{"compound": "amorphous InGaZnO4", "system": "O atom (bonded to 1 Ga and 3 Zn; to 1 Ga and 2 Zn without the defect; 3.09 Å from the defect) at an O vacancy holding two H (charge 0; as two H on metals; the missing O was bonded to 2 Ga and 1 Zn; nearest metals Ga at 1.9 Å, Zn at 2.1 Å, Ga at 2.5 Å, Ga at 3.1 Å and Zn at 3.4 Å)", "method": "r2SCAN meta-GGA", "remark": "not checked against measurements; a learned potential made the glass; with the core hole its sign may differ", "initial-state O 1s core-level shift (CLS) from the mean O binding energy in the defect-free film [eV]": 0.37, "initial-state chemical shift of the O 1s XPS binding energy from the same atom's defect-free value [eV]": 0.00}